Relaxed structures from a DFT study of these cases:
- a Si vacancy with added 2 H near the interface of amorphous SiO2 on amorphous InGaZnO4
- a Si vacancy near the interface of amorphous SiO2 on amorphous InGaZnO4

They can include metastable forms and reference structures, such as a clean host or a free molecule. Learned potentials proposed many of the starting structures, and made any amorphous part.

A periodic cell (Ga20H2In20O150Si34Zn20, charge +2), relaxed in r2SCAN:
246
Lattice="11 0 0 0 11 0 0 0 26.3236" pbc="T T T"
Si 9.285 10.112 0.083
O 4.722 10.322 0.052
O 7.593 9.998 0.175
O 9.748 0.58 0.41
O 6.709 1.925 0.4
Zn 8.833 2.18 0.538
O 4.62 3.769 0.543
Zn 0.442 5.825 0.522
O 1.542 7.51 0.485
Ga 6.253 0.191 0.716
O 2.125 2.543 0.695
O 2.072 10.446 0.807
In 5.374 5.824 0.876
O 9.541 6.065 0.954
O 6.609 7.497 1.116
O 9.987 9.072 1.143
Zn 3.005 3.904 1.942
In 8.604 7.601 1.853
Ga 0.917 8.771 1.858
O 9.064 3.307 2.086
O 1.086 4.791 2.141
In 1.911 1.048 2.171
O 6.043 10.832 2.487
O 4.302 5.452 2.656
Zn 4.622 9.419 2.68
Ga 10.702 3.673 2.784
O 2.717 8.495 2.813
O 10.972 7.538 3.06
O 6 2.901 3.15
O 0.717 10.268 3.162
O 0.459 2.076 3.278
O 3.513 10.973 3.33
O 3.154 2.557 3.412
Zn 7.861 2.569 3.356
O 8.143 8.577 3.628
Zn 3.682 7.033 3.722
Ga 5.565 4.572 3.762
Zn 0.844 5.973 3.817
Zn 7.46 10.353 3.791
O 7.021 5.702 3.88
In 5.048 1.257 4.006
O 8.548 0.938 4.133
Ga 2.262 9.87 4.128
O 5.131 8.284 4.26
O 10.355 4.628 4.401
In 10.628 0.66 4.578
In 9.962 8.261 4.737
Zn 6.852 7.474 4.832
O 2.413 6.213 4.944
Ga 2.532 2.22 5.133
In 8.41 4.989 5.32
O 6.261 10.957 5.27
O 1.692 0.58 5.417
O 4.79 4.628 5.428
O 7.311 3.22 5.574
O 2.642 9.097 5.715
O 10.04 10.022 5.741
O 8.641 6.99 5.839
O 4.207 1.848 5.917
Zn 5.097 9.416 5.934
O 1.82 3.621 6.117
Zn 10.875 3.724 6.146
O 0.227 7.219 6.112
O 10.144 1.929 6.216
Ga 3.144 4.969 6.244
In 7.948 1.256 6.263
Ga 1.98 7.564 6.472
Ga 5.662 3.573 6.739
O 6.233 8.02 6.907
O 9.519 4.816 7.246
In 2.07 10.565 7.279
O 3.188 6.468 7.397
Ga 9.986 6.72 7.416
O 6.175 1.905 7.574
O 4.29 10.192 7.563
Ga 4.573 1.017 7.69
O 6.6 4.959 7.674
Zn 9.908 9.979 7.661
O 3.958 3.973 7.777
O 7.902 10.7 7.844
Zn 5.327 6.558 7.97
Ga 7.46 8.844 8.002
Zn 10.539 1.775 8.204
O 1.69 8.687 8.217
O 8.648 2.227 8.328
O 9.206 8.217 8.263
O 0.32 0.019 8.428
O 2.83 1.301 8.379
Ga 8.028 4.005 8.491
Ga 2.565 3.106 8.582
O 0.393 6.248 8.699
O 0.728 3.29 8.851
Ga 7.127 1.221 9.192
In 2.298 7.024 9.383
O 4.457 7.601 9.454
Ga 10.835 4.758 9.551
O 5.188 0.676 9.681
In 4.809 9.609 9.713
O 8.989 4.936 9.841
O 6.863 8.878 9.76
O 6.929 3.126 9.865
Zn 0.932 9.633 9.915
O 3.393 3.13 10.366
Zn 5.26 3.838 10.487
O 6.143 5.717 10.709
O 7.783 0.548 10.818
O 3.279 5.83 10.789
O 2.889 10.139 10.768
O 10.374 10.19 10.942
In 3.278 1.141 10.977
Ga 7.924 5.884 11.01
In 8.398 9.506 11.013
O 1.315 8.018 11.113
Ga 4.771 6.815 11.24
O 0.514 4.984 11.289
O 9.895 2.346 11.447
Zn 2.393 4.339 11.507
In 7.871 2.482 11.695
O 8.858 7.274 11.719
Ga 10.702 0.728 11.887
O 1.388 1.498 12.047
O 4.764 8.549 12.029
O 5.849 2.707 12.165
In 0.127 6.858 12.378
Zn 10.85 3.63 12.491
O 7.832 4.638 12.528
In 2.648 8.889 12.649
H 8.681 4.841 12.986
O 7.508 9.438 12.968
O 3.798 1.474 13.101
O 4.657 5.798 13.199
O 2.47 4.205 13.442
O 2.176 6.859 13.437
Si 5.325 1.917 13.489
Ga 5.662 9.441 13.478
O 9.921 10.952 13.5
O 10.229 5.235 13.636
O 6.031 0.435 13.668
Zn 8.296 7.721 13.71
Zn 7.952 0.181 13.825
O 10.223 8.191 13.784
O 1.265 9.911 13.807
Si 3.148 5.638 13.905
In 2.064 2.112 14.034
O 8.371 2.135 14.001
O 0.01 2.63 14.148
In 6.29 4.85 14.158
Si 10.741 9.684 14.21
O 4.004 9.477 14.394
O 6.472 7.982 14.557
O 5.521 3.018 14.671
Si 9.664 2.304 14.93
O 8.096 5.91 14.893
Si 9.591 5.363 15.11
O 5.777 7.046 15.371
O 3.416 5.609 15.498
O 9.341 3.786 15.802
O 10.237 9.791 15.77
O 2.161 2.218 16.026
Si 3.954 9.832 15.992
O 9.901 1.353 16.186
O 10.613 5.953 16.183
O 5.331 10.635 16.27
O 2.668 10.691 16.417
O 7.86 10.847 16.459
O 6.296 7.205 16.727
Si 9.48 10.864 16.698
H 9.56 3.765 16.768
O 3.99 8.531 16.938
Si 3.386 5.124 17.037
O 4.317 3.82 17.14
Si 6.458 0.256 17.226
Si 2.417 1.125 17.16
O 6.226 1.859 17.338
O 1.82 4.968 17.463
Si 0.341 5.606 17.6
Si 4.979 7.547 17.734
Si 4.904 2.578 17.987
O 4.118 6.212 17.994
O 3.729 1.47 18.066
O 1.174 1.004 18.177
O 9.891 10.696 18.234
O 10.359 4.501 18.328
O 0.392 7.025 18.341
O 6.446 10.633 18.712
Si 10.863 0.722 19.055
O 5.708 8.144 19.054
O 9.971 2.07 19.233
O 5.357 3.117 19.439
O 2.504 8.148 19.558
Si 10.238 3.585 19.706
Si 1.066 7.427 19.748
Si 5.819 9.618 19.801
O 4.282 9.96 20.19
O 3.091 4.058 20.368
O 0.267 0.098 20.471
O 0.616 3.577 20.52
O 0.104 8.459 20.526
O 1.292 6.068 20.57
Si 4.669 3.888 20.672
O 9.047 4.139 20.656
O 5.244 5.395 20.832
Si 3.28 8.857 20.807
Si 1.736 4.598 21.044
O 6.637 9.71 21.181
Si 0.582 9.783 21.351
O 4.04 7.696 21.651
O 2.163 9.625 21.684
O 4.893 3.047 22.027
Si 4.985 6.44 22.042
Si 8.769 3.981 22.255
O 6.446 6.987 22.412
O 7.484 3.046 22.494
O 1.877 4.681 22.642
O 6.023 0.831 22.745
O 10.804 9.873 22.736
Si 6.699 10.356 22.699
O 8.883 8.051 22.809
O 10.129 3.439 22.939
Si 6.058 2.422 22.96
O 8.498 5.425 22.987
O 8.284 10.607 22.985
Si 7.829 6.904 23.204
O 4.309 5.598 23.274
Si 9.387 9.5 23.376
O 6.051 9.392 23.8
Si 2.868 5.076 23.853
O 5.738 2.835 24.497
Si 10.54 3.455 24.52
O 2.306 6.375 24.663
O 0.712 2.372 24.77
O 2.939 3.725 24.76
O 7.563 6.951 24.811
O 2.804 9.114 25.048
O 9.615 9.457 24.962
O 2.957 0.941 25.116
O 10.874 4.943 25.123
O 9.098 3.184 25.255
Si 2.214 2.394 25.4
In 8.683 5.28 25.612
In 6.16 8.485 25.607
Si 2.725 7.594 25.658
Si 3.122 10.494 25.881
Si 5.919 3.221 26.059
O 4.283 7.286 26.115
O 6.839 4.571 26.248

A periodic cell (Ga20H2In20O150Si34Zn20, charge +2), relaxed in r2SCAN:
246
Lattice="11 0 0 0 11 0 0 0 26.3236" pbc="T T T"
O 4.72 10.34 0.025
Si 9.277 10.122 0.089
O 7.584 10.013 0.161
O 9.735 0.592 0.41
O 6.689 1.94 0.39
O 4.595 3.792 0.533
Zn 0.435 5.829 0.531
O 1.524 7.524 0.487
Zn 8.813 2.189 0.553
Ga 6.243 0.204 0.708
O 2.117 2.553 0.682
O 2.079 10.465 0.799
In 5.36 5.841 0.887
O 9.535 6.072 0.958
O 6.606 7.507 1.115
O 9.97 9.082 1.154
Zn 2.991 3.911 1.943
In 8.597 7.603 1.864
Ga 0.902 8.765 1.874
O 9.048 3.314 2.096
O 1.077 4.793 2.142
In 1.909 1.054 2.165
O 6.034 10.829 2.473
O 4.292 5.454 2.66
Zn 4.611 9.417 2.68
Ga 10.692 3.673 2.787
O 2.702 8.494 2.814
O 5.988 2.9 3.135
O 10.957 7.53 3.064
O 0.712 10.269 3.152
O 0.451 2.074 3.27
O 3.508 10.968 3.326
O 3.145 2.551 3.4
Zn 7.852 2.581 3.382
O 8.134 8.573 3.635
Zn 3.666 7.034 3.728
Ga 5.557 4.568 3.76
Zn 0.832 5.966 3.834
Zn 7.454 10.35 3.778
O 7.014 5.697 3.88
In 5.045 1.253 3.996
O 8.546 0.93 4.122
Ga 2.252 9.876 4.131
O 5.122 8.278 4.248
O 10.348 4.623 4.403
In 10.623 0.654 4.569
In 9.955 8.25 4.747
Zn 6.844 7.468 4.831
O 2.408 6.203 4.949
Ga 2.525 2.208 5.124
In 8.403 4.987 5.328
O 6.254 10.948 5.253
O 1.689 0.566 5.408
O 4.782 4.61 5.425
O 7.311 3.205 5.549
O 2.628 9.084 5.71
O 10.049 10.015 5.735
O 8.637 6.987 5.847
O 4.2 1.835 5.906
Zn 5.094 9.409 5.92
O 1.812 3.613 6.094
O 0.229 7.208 6.115
O 10.142 1.912 6.218
Zn 10.87 3.71 6.152
Ga 3.137 4.951 6.244
In 7.952 1.243 6.251
Ga 1.982 7.551 6.485
Ga 5.651 3.547 6.73
O 6.234 8.003 6.88
O 9.518 4.806 7.232
In 2.065 10.542 7.277
O 3.209 6.454 7.391
Ga 10.002 6.699 7.428
O 6.171 1.875 7.541
O 4.291 10.163 7.552
Ga 4.568 0.988 7.677
O 6.593 4.938 7.656
Zn 9.909 9.97 7.653
O 3.95 3.946 7.777
O 7.905 10.677 7.815
Zn 5.333 6.539 7.94
Ga 7.472 8.815 7.971
Zn 10.529 1.755 8.214
O 1.717 8.656 8.225
O 8.634 2.211 8.323
O 9.221 8.205 8.262
O 2.829 1.273 8.368
O 0.321 10.996 8.433
Ga 8.012 3.991 8.493
Ga 2.567 3.076 8.598
O 0.428 6.216 8.69
O 0.73 3.266 8.832
Ga 7.109 1.188 9.16
In 2.342 6.983 9.393
Ga 10.849 4.733 9.547
O 4.506 7.542 9.467
O 5.189 0.646 9.658
O 6.874 8.861 9.724
In 4.826 9.567 9.704
O 6.87 3.095 9.83
O 9.008 4.903 9.807
Zn 0.945 9.596 9.914
O 3.368 3.096 10.379
Zn 5.223 3.855 10.469
O 7.771 0.511 10.782
O 3.342 5.749 10.774
O 2.924 10.089 10.751
O 6.229 5.657 10.855
In 3.283 1.097 10.965
In 8.423 9.462 10.957
O 10.392 10.147 10.958
O 1.353 7.988 11.101
Ga 8.042 5.719 11.16
O 0.466 4.959 11.306
Ga 4.825 6.764 11.266
O 9.904 2.286 11.405
Zn 2.326 4.32 11.508
In 7.866 2.447 11.622
O 8.938 7.214 11.738
Ga 10.727 0.707 11.884
O 1.426 1.39 12.035
O 4.8 8.511 12.03
O 5.852 2.748 12.226
In 0.155 6.872 12.377
Zn 10.441 3.776 12.493
O 8.116 4.411 12.51
In 2.691 8.876 12.646
O 7.544 9.406 12.895
O 3.79 1.418 13.093
O 4.751 5.776 13.212
O 2.57 4.196 13.428
O 2.267 6.849 13.387
Si 5.307 1.845 13.5
Ga 5.696 9.406 13.47
O 9.954 10.924 13.517
O 6.042 0.374 13.591
Zn 7.972 0.149 13.732
Zn 8.284 7.694 13.66
In 6.405 4.556 13.783
O 10.552 5.325 13.798
O 1.282 9.829 13.833
Si 3.231 5.632 13.882
O 10.234 8.142 13.884
In 2.038 2.162 13.964
O 10.962 2.622 14.045
O 8.342 2.064 14.071
Si 10.755 9.658 14.233
O 4.031 9.46 14.394
O 5.513 2.918 14.697
O 6.558 8.107 14.653
O 8.081 5.892 14.776
Si 9.684 2.259 14.907
Si 9.544 5.351 15.003
O 5.838 7.167 15.426
O 3.408 5.669 15.487
O 9.45 3.823 15.77
O 10.252 9.775 15.808
O 2.117 2.247 15.973
Si 3.974 9.866 15.976
O 9.947 1.358 16.196
H 10.5 7.089 16.186
O 5.34 10.696 16.244
O 10.429 6.118 16.299
O 2.676 10.73 16.368
O 7.878 10.866 16.513
Si 9.493 10.876 16.714
H 9.462 3.781 16.75
O 6.326 7.316 16.798
Si 3.413 5.174 17.006
O 3.996 8.61 16.987
Si 2.416 1.163 17.104
O 4.311 3.858 17.135
Si 6.459 0.285 17.231
O 6.248 1.891 17.358
O 1.808 5.008 17.409
Si 0.377 5.623 17.722
Si 4.983 7.604 17.759
O 3.728 1.508 18.012
Si 4.908 2.61 17.965
O 4.104 6.264 17.985
O 1.194 1.034 18.155
O 9.925 10.702 18.247
O 0.427 7.114 18.3
O 10.368 4.553 18.388
O 6.4 10.651 18.714
Si 10.898 0.741 19.043
O 5.666 8.167 19.123
O 9.99 2.087 19.216
O 5.343 3.144 19.428
O 2.521 8.176 19.6
Si 10.235 3.58 19.748
Si 1.079 7.478 19.753
Si 5.803 9.652 19.831
O 4.277 10.004 20.265
O 3.076 4.073 20.351
O 0.309 0.127 20.463
O 1.237 6.04 20.451
O 0.106 8.485 20.536
O 0.61 3.566 20.561
Si 4.655 3.905 20.665
O 9.032 4.134 20.668
O 5.217 5.414 20.84
Si 3.286 8.886 20.862
Si 1.729 4.615 21.034
O 6.652 9.751 21.191
Si 0.58 9.818 21.365
O 4.023 7.707 21.698
O 2.149 9.634 21.73
O 4.871 3.058 22.017
Si 4.983 6.453 22.061
Si 8.749 3.993 22.272
O 6.448 7 22.403
O 7.457 3.07 22.502
O 1.879 4.781 22.617
O 10.773 9.921 22.727
Si 6.684 10.378 22.718
O 6.001 0.849 22.763
O 8.876 8.078 22.811
O 10.109 3.445 22.95
Si 6.03 2.442 22.965
O 8.499 5.448 22.982
O 8.264 10.634 23.029
Si 7.826 6.925 23.207
O 4.322 5.608 23.299
Si 9.373 9.525 23.391
O 6.031 9.393 23.795
Si 2.867 5.103 23.857
O 5.709 2.864 24.496
Si 10.522 3.46 24.533
O 2.909 3.732 24.727
O 2.304 6.392 24.675
O 0.692 2.373 24.768
O 7.556 6.966 24.811
O 2.793 9.127 25.043
O 9.626 9.464 24.971
O 2.946 0.955 25.095
O 10.864 4.949 25.127
O 9.078 3.196 25.265
Si 2.198 2.401 25.39
In 8.669 5.293 25.623
In 6.148 8.501 25.612
Si 2.715 7.614 25.669
Si 3.117 10.511 25.869
Si 5.899 3.24 26.06
O 4.27 7.31 26.132
O 6.822 4.588 26.252

A periodic cell (Ga20H2In20O150Si34Zn20), relaxed in r2SCAN:
246
Lattice="11 0 0 0 11 0 0 0 26.3236" pbc="T T T"
Si 9.347 10.086 0.07
O 7.656 9.97 0.166
O 9.797 0.554 0.41
O 6.76 1.89 0.444
O 1.589 7.49 0.53
O 4.676 3.743 0.579
Zn 0.494 5.79 0.584
Zn 8.873 2.139 0.652
O 2.2 2.532 0.743
Ga 6.311 0.15 0.754
O 2.195 10.466 0.845
In 5.431 5.786 0.936
O 9.593 6.031 0.994
O 6.698 7.438 1.115
O 10.043 9.03 1.115
In 8.678 7.577 1.901
Ga 0.935 8.723 1.931
Zn 2.999 3.904 2.027
In 1.93 1.035 2.223
O 9.021 3.297 2.164
O 1.075 4.761 2.2
O 6.051 10.763 2.506
O 4.307 5.422 2.684
Zn 4.63 9.385 2.792
Ga 10.673 3.655 2.852
O 2.72 8.473 2.865
O 10.931 7.519 3.101
O 5.954 2.852 3.162
O 0.731 10.253 3.16
O 0.403 2.025 3.252
O 3.532 10.946 3.395
O 3.111 2.534 3.465
Zn 7.832 2.584 3.481
O 8.136 8.557 3.638
Ga 5.55 4.52 3.818
Zn 3.661 6.994 3.781
Zn 7.458 10.326 3.85
O 7.011 5.634 3.923
Zn 0.776 5.944 3.917
In 5.061 1.216 4.083
O 8.53 0.909 4.183
Ga 2.245 9.872 4.18
O 5.126 8.223 4.338
O 10.333 4.588 4.463
In 10.611 0.665 4.632
In 9.911 8.24 4.806
Zn 6.841 7.417 4.872
O 2.39 6.162 4.951
Ga 2.546 2.203 5.205
O 6.245 10.888 5.314
O 1.686 0.565 5.427
In 8.374 4.946 5.447
O 7.274 3.164 5.536
O 4.757 4.595 5.472
O 2.586 9.054 5.741
O 8.563 6.974 5.849
O 10.081 10.005 5.779
O 4.221 1.845 5.963
Zn 5.103 9.336 6.047
O 0.162 7.133 6.11
O 1.821 3.584 6.202
In 7.93 1.253 6.341
O 10.099 1.932 6.263
Zn 10.871 3.733 6.271
Ga 3.124 4.972 6.307
Ga 1.884 7.553 6.519
Ga 5.595 3.508 6.784
O 6.234 7.971 7.045
O 9.529 4.824 7.275
In 2.057 10.543 7.314
O 2.981 6.412 7.444
Ga 9.961 6.69 7.494
O 6.165 1.872 7.595
O 4.239 10.157 7.592
O 6.611 4.853 7.709
Zn 9.923 9.975 7.722
Ga 4.575 0.963 7.799
O 3.951 3.955 7.857
O 7.897 10.698 7.896
Ga 7.456 8.854 8.098
O 9.2 8.229 8.236
O 1.577 8.679 8.218
Zn 10.472 1.788 8.278
Zn 5.595 6.497 8.307
O 0.316 0.066 8.427
O 2.801 1.298 8.364
O 8.584 2.228 8.419
Ga 2.473 3.1 8.573
O 0.632 3.332 8.833
Ga 7.873 3.931 8.765
O 0.298 6.255 8.796
Ga 7.109 1.137 9.286
In 2.235 6.992 9.387
O 4.371 7.579 9.446
Ga 10.681 4.758 9.625
O 5.197 0.611 9.673
O 6.848 8.859 9.848
O 8.843 5.025 9.892
In 4.803 9.558 9.855
O 6.739 2.972 10.004
Zn 0.884 9.624 9.955
O 3.208 3.081 10.359
Zn 5.054 3.911 10.355
O 6.095 5.742 10.494
O 3.197 5.669 10.7
O 2.888 10.142 10.796
O 10.304 10.259 10.833
O 7.777 0.462 10.894
In 3.045 1.139 11
O 1.384 8.043 11.105
Ga 4.651 6.689 11.212
In 8.379 9.456 11.179
Ga 7.826 5.935 11.307
O 9.607 2.454 11.417
O 0.325 4.966 11.359
Zn 2.157 4.281 11.521
O 9.033 7.385 11.539
Ga 10.45 0.868 11.747
O 1.174 1.57 11.942
In 7.569 2.376 11.933
O 4.667 8.389 12.011
O 5.391 3.444 12.29
In 0.097 6.942 12.31
O 7.932 4.454 12.539
Zn 10.058 3.963 12.561
In 2.652 8.923 12.708
O 6.875 6.838 12.921
O 6.106 1.084 13.058
O 3.57 1.595 13.11
O 4.385 5.956 13.204
O 9.787 0.028 13.332
Si 5.031 2.233 13.318
O 7.301 9.348 13.428
O 2.314 4.254 13.459
O 1.999 6.951 13.528
Ga 5.732 8.265 13.606
In 6.212 5.005 13.72
O 10.15 5.634 13.704
Zn 8.518 7.738 13.695
O 10.347 8.429 13.671
O 1.324 10.202 13.697
In 1.678 2.191 13.927
Si 2.935 5.69 13.938
Zn 7.628 0.163 13.973
O 10.705 2.869 14.148
Si 10.776 9.936 14.063
O 8.163 2.027 14.199
O 4.175 9.149 14.426
O 5.312 3.188 14.677
Si 9.382 2.618 15.054
Si 9.766 5.474 15.246
O 5.854 6.89 15.264
H 4.86 3.233 15.55
O 3.243 5.578 15.536
O 8.789 6.777 15.516
O 8.918 4.121 15.567
O 10.403 10.138 15.655
O 2.214 2.115 15.878
Si 4.112 9.745 15.938
H 8.038 6.843 16.149
O 5.438 10.684 16.086
O 0.093 5.477 16.158
O 9.777 1.66 16.31
O 2.8 10.588 16.328
O 7.924 10.866 16.393
O 6.496 7.275 16.548
Si 9.542 0.085 16.618
Si 2.46 1.032 17.015
O 4.444 3.741 17.027
Si 3.515 5.094 17.033
O 4.238 8.579 17.049
Si 6.52 0.231 17.147
O 6.265 1.827 17.327
Si 5.253 7.493 17.647
Si 0.566 5.378 17.681
O 2.097 4.835 17.769
O 4.424 6.135 17.88
O 1.223 0.915 18.048
O 3.74 1.427 17.971
Si 4.933 2.503 17.977
O 9.907 10.731 18.148
O 0.507 6.886 18.276
O 10.572 4.432 18.534
O 6.452 10.564 18.614
Si 10.949 0.651 18.991
O 5.977 8.033 19.007
O 10.094 1.976 19.343
O 5.324 3.046 19.436
O 2.587 7.942 19.545
Si 1.112 7.288 19.706
Si 5.925 9.518 19.73
Si 10.355 3.481 19.823
O 4.366 9.774 20.097
O 0.42 10.962 20.361
O 3.143 4.029 20.474
O 0.168 8.355 20.46
O 1.255 5.955 20.594
O 0.691 3.427 20.724
Si 4.713 3.807 20.717
O 9.126 4.03 20.738
Si 3.364 8.698 20.754
O 5.357 5.282 20.874
Si 1.768 4.533 21.135
O 6.709 9.691 21.126
Si 0.675 9.669 21.278
O 4.139 7.582 21.64
O 2.252 9.482 21.625
O 4.96 2.941 22.049
Si 5.09 6.347 22.065
Si 8.837 3.909 22.329
O 6.547 6.91 22.413
O 7.539 2.993 22.579
O 1.933 4.705 22.721
O 10.893 9.798 22.663
Si 6.789 10.287 22.667
O 6.104 0.754 22.777
O 8.979 7.99 22.818
O 8.38 10.549 22.911
Si 6.116 2.344 23.012
O 10.178 3.363 23.038
O 8.58 5.367 23.043
Si 7.918 6.854 23.232
O 4.403 5.54 23.315
Si 9.483 9.456 23.341
O 6.184 9.292 23.763
Si 2.949 5.066 23.913
O 5.766 2.748 24.541
Si 10.607 3.416 24.61
O 2.402 6.371 24.713
O 0.79 2.343 24.835
O 3.011 3.711 24.806
O 7.645 6.927 24.832
O 9.7 9.476 24.93
O 3.041 0.939 25.134
O 2.858 9.102 25.09
O 10.945 4.917 25.173
O 9.178 3.151 25.367
Si 2.294 2.38 25.456
In 6.227 8.456 25.626
In 8.735 5.245 25.664
Si 2.788 7.589 25.721
Si 3.209 10.491 25.905
Si 5.964 3.179 26.097
O 6.875 4.541 26.232
O 4.344 7.282 26.183
O 4.826 10.302 26.31

A periodic cell (Ga20H2In20O150Si34Zn20), relaxed in r2SCAN:
246
Lattice="11 0 0 0 11 0 0 0 26.3236" pbc="T T T"
O 4.802 10.293 0.026
Si 9.326 10.076 0.099
O 7.634 9.955 0.18
O 9.766 0.545 0.447
O 6.75 1.887 0.431
O 1.582 7.476 0.534
O 4.664 3.733 0.585
Zn 0.479 5.777 0.616
Zn 8.872 2.147 0.681
Ga 6.306 0.151 0.755
O 2.198 2.517 0.762
In 5.414 5.779 0.917
O 2.166 10.442 0.856
O 9.573 6.027 1
O 6.66 7.445 1.139
O 10.026 9.021 1.144
In 8.649 7.565 1.903
Ga 0.958 8.712 1.935
Zn 3.019 3.892 2.035
In 1.954 1.018 2.241
O 9.061 3.297 2.196
O 1.098 4.754 2.225
O 6.088 10.761 2.513
O 4.348 5.412 2.697
Zn 4.678 9.362 2.784
Ga 10.708 3.646 2.898
O 2.766 8.453 2.862
O 10.988 7.491 3.107
O 6.006 2.851 3.155
O 0.767 10.225 3.188
O 0.444 2.014 3.281
O 3.571 10.931 3.387
O 3.151 2.526 3.475
Zn 7.885 2.576 3.52
O 8.171 8.532 3.662
Ga 5.61 4.521 3.812
Zn 3.704 6.982 3.794
Zn 7.506 10.31 3.846
O 7.075 5.622 3.981
Zn 0.827 5.931 3.956
In 5.115 1.203 4.056
O 8.584 0.879 4.188
Ga 2.299 9.839 4.18
O 5.175 8.209 4.337
O 10.395 4.566 4.526
In 10.661 0.646 4.652
In 9.973 8.222 4.796
Zn 6.897 7.404 4.906
O 2.455 6.134 4.981
Ga 2.617 2.185 5.218
O 6.289 10.876 5.309
O 1.749 0.554 5.426
O 7.342 3.112 5.522
O 4.825 4.576 5.475
In 8.403 4.929 5.542
O 2.658 9.031 5.748
O 10.132 9.979 5.787
O 4.311 1.849 5.95
O 8.653 6.966 5.888
Zn 5.144 9.329 6.027
O 0.241 7.156 6.128
In 7.982 1.211 6.346
O 10.141 1.914 6.282
O 1.932 3.55 6.291
Zn 10.942 3.708 6.328
Ga 3.22 4.972 6.32
Ga 1.959 7.543 6.582
Ga 5.682 3.473 6.761
O 6.306 7.959 7.01
O 9.616 4.831 7.335
In 2.113 10.521 7.302
O 3.048 6.37 7.49
Ga 10.038 6.709 7.504
O 6.238 1.847 7.614
O 6.766 4.822 7.598
O 4.322 10.158 7.592
Zn 9.963 9.955 7.725
Ga 4.627 0.973 7.777
O 4.091 3.925 7.915
O 7.97 10.678 7.886
Ga 7.5 8.858 8.083
O 1.709 8.655 8.245
O 2.846 1.286 8.279
Zn 10.495 1.74 8.297
Zn 5.754 6.498 8.292
O 9.24 8.214 8.3
O 0.373 0.034 8.405
O 8.626 2.224 8.463
Ga 2.488 3.078 8.462
O 0.644 3.315 8.738
Ga 7.945 3.944 8.78
O 0.401 6.275 8.796
Ga 7.128 1.189 9.332
O 4.465 7.624 9.423
In 2.367 6.956 9.464
Ga 10.768 4.753 9.571
O 5.201 0.659 9.697
O 6.86 8.897 9.831
In 4.787 9.611 9.81
Zn 0.97 9.611 9.925
O 6.762 3.025 10.031
O 8.945 4.973 9.954
Zn 5.008 3.993 10.167
O 6.272 5.796 10.193
O 3.128 3.077 10.267
O 2.862 10.177 10.746
O 3.51 5.684 10.769
O 10.367 10.223 10.776
O 7.867 0.484 10.895
In 3.104 1.17 11
O 1.389 8.007 11.109
In 8.449 9.456 11.072
Ga 4.984 6.816 11.151
O 0.507 4.969 11.267
Ga 7.838 5.896 11.277
O 9.736 2.439 11.426
Zn 2.345 4.329 11.521
O 8.985 7.369 11.666
Ga 10.502 0.795 11.757
In 7.717 2.495 11.921
O 1.228 1.476 11.974
O 4.563 8.466 12.006
O 5.022 3.631 12.161
In 0.111 6.876 12.32
Zn 10.513 3.795 12.541
O 7.795 4.522 12.584
O 6.465 6.878 12.595
In 2.598 8.928 12.693
O 6.167 1.343 12.848
H 4.562 4.756 12.808
O 3.657 1.57 13.164
Si 5.04 2.414 13.219
O 9.751 10.872 13.255
O 4.382 5.613 13.412
O 7.236 9.345 13.446
O 2.222 4.178 13.473
O 2.051 6.899 13.476
Ga 5.631 8.378 13.586
O 10.399 5.396 13.655
Zn 8.502 7.846 13.687
Zn 7.574 0.178 13.8
O 10.399 8.323 13.75
O 1.291 10.191 13.751
In 1.761 2.015 13.976
Si 2.834 5.594 14.013
O 10.782 2.622 14.138
In 6.579 5.337 14.113
Si 10.746 9.865 14.095
O 8.229 1.92 14.155
O 4.09 9.25 14.415
O 5.466 3.304 14.598
O 8.349 6.367 14.934
Si 9.445 2.48 15.033
Si 9.656 5.404 15.088
O 5.693 7.039 15.207
H 4.96 3.326 15.434
O 8.997 3.974 15.499
O 3.036 5.622 15.606
O 10.297 10.069 15.66
O 2.177 2.206 15.944
Si 4.015 9.806 15.945
O 5.375 10.686 16.125
O 10.779 5.727 16.213
O 9.78 1.575 16.335
O 2.724 10.692 16.312
O 6.321 7.443 16.482
O 7.866 10.854 16.492
Si 9.483 0.02 16.667
O 4.342 3.796 17.027
O 4.028 8.623 17.044
Si 2.413 1.106 17.069
Si 3.366 5.12 17.082
Si 6.452 0.265 17.177
O 6.193 1.873 17.286
Si 5.097 7.567 17.616
Si 0.379 5.474 17.679
O 1.911 4.885 17.762
O 4.295 6.189 17.877
O 3.7 1.474 18.019
Si 4.881 2.564 17.963
O 1.185 0.964 18.102
O 9.909 10.691 18.188
O 0.406 6.948 18.351
O 10.431 4.476 18.529
O 6.344 10.661 18.671
Si 10.905 0.668 19.023
O 5.846 8.11 18.964
O 10.025 1.989 19.344
O 5.308 3.115 19.411
O 2.524 7.973 19.605
Si 5.834 9.566 19.744
Si 10.285 3.503 19.81
Si 1.049 7.319 19.768
O 4.288 9.823 20.156
O 0.382 10.998 20.403
O 3.107 4.051 20.453
O 0.114 8.385 20.537
O 1.21 5.981 20.645
O 0.645 3.452 20.678
Si 4.682 3.846 20.701
O 9.079 4.038 20.766
Si 3.306 8.73 20.811
O 5.304 5.329 20.872
Si 1.728 4.539 21.125
O 6.647 9.683 21.135
Si 0.627 9.709 21.329
O 4.103 7.617 21.687
O 2.199 9.509 21.693
O 4.947 2.97 22.026
Si 5.048 6.37 22.084
Si 8.812 3.906 22.355
O 6.515 6.908 22.444
O 7.519 2.985 22.61
O 1.909 4.66 22.718
O 10.836 9.852 22.707
Si 6.726 10.286 22.673
O 6.049 0.76 22.766
O 8.948 7.993 22.841
O 8.314 10.541 22.942
Si 6.079 2.35 23.004
O 10.161 3.365 23.055
O 8.552 5.362 23.084
O 4.366 5.536 23.32
Si 7.889 6.855 23.254
Si 9.433 9.465 23.369
O 6.111 9.304 23.778
Si 2.914 5.051 23.91
O 5.721 2.747 24.536
Si 10.593 3.406 24.628
O 2.364 6.365 24.7
O 2.983 3.707 24.823
O 0.771 2.328 24.858
O 7.62 6.935 24.857
O 9.665 9.469 24.956
O 2.844 9.093 25.096
O 3.024 0.927 25.154
O 10.937 4.904 25.197
O 9.164 3.142 25.384
Si 2.278 2.37 25.472
In 6.199 8.457 25.633
In 8.726 5.241 25.661
Si 2.768 7.574 25.711
Si 3.189 10.477 25.92
Si 5.947 3.172 26.088
O 6.859 4.536 26.219
O 4.325 7.261 26.162
